BEEF-vdW run on IrCoNiAl3 in Amm2, neutral Co vacancy, 24-atom cell finished: density of states within about 0.4 eV of the Fermi level = 0.400 states/eV per atom, spin polarisation near the Fermi level = 1.39 %, net spin moment of the cell = 0.433 μB, largest spin moment on one atom = 0.166 μB
DFT-HSE06 run on NbZr3N4 in R-3m finished: density of states within about 0.4 eV of the Fermi level = 0.310 states/eV per atom
DFT-PBEsol run on Al11RuY in P-1 finished: density of states within about 0.4 eV of the Fermi level = 0.417 states/eV per atom
SCAN+rVV10 run on InHfTi6 in Amm2 finished: density of states within about 0.4 eV of the Fermi level = 1.148 states/eV per atom
DFT-r2SCAN run on W4TaSi10 in I4/mmm, rhenium incorporated on the tungsten sublattice (ReW) (site 1 of 2), 25% Re finished: density of states within about 0.4 eV of the Fermi level = 0.203 states/eV per atom
SG4 run on LaCa3Sr2Te6 in C2/m finished: density of states within about 0.4 eV of the Fermi level = 0.290 states/eV per atom
optB88-vdW run on In3Te4 in R-3m, As substituting for In (site 1 of 2), 1 in 12 finished: density of states within about 0.4 eV of the Fermi level = 0.293 states/eV per atom
DFT-r2SCAN run on Ni2Pd4Fe3 in C2/m finished: density of states within about 0.4 eV of the Fermi level = 0.700 states/eV per atom, spin polarisation near the Fermi level = -66.08 %, largest spin moment on one atom = 3.369 μB
MS1 run on NbCo in P63/mmc, neutral Nb vacancy (16-fold site), 36-atom cell finished: density of states within about 0.4 eV of the Fermi level = 1.071 states/eV per atom
rSCAN run on Al2Cu3Ag2 in P3m1, palladium incorporated on the silver sublattice (PdAg) (next to 9 Ag and 3 Al), 25% Pd finished: density of states within about 0.4 eV of the Fermi level = 0.259 states/eV per atom
r²SCAN+SOC run on Al6IrLa in P4/mmm, neutral native aluminum interstitial (Al(i)), 32-atom cell finished: density of states within about 0.4 eV of the Fermi level = 0.304 states/eV per atom
vdW-DF-C09 run on GaAu2Ba5 in Fmmm finished: density of states within about 0.4 eV of the Fermi level = 0.946 states/eV per atom
r²SCAN+SOC run on GaAuNi2 in P4/mmm, germanium incorporated on the gallium sublattice (GeGa), 1 in 8 (remark: doubtful: the average over energy may be far from the value at the Fermi level itself, and can even change the other way) finished: density of states within about 0.4 eV of the Fermi level = 0.447 states/eV per atom
DFT-r2SCAN run on HfZr6N7 in I4/mmm, O substituting for N (site 2 of 4), 7.14% O finished: density of states within about 0.4 eV of the Fermi level = 0.331 states/eV per atom
DFT-r2SCAN run on Ti2Hf2GeSi7 in C2 finished: density of states within about 0.4 eV of the Fermi level = 0.311 states/eV per atom
r²SCAN+rVV10 run on Ag2NiCr2Se6 in C2/m finished: density of states within about 0.4 eV of the Fermi level = 0.267 states/eV per atom, largest spin moment on one atom = 2.980 μB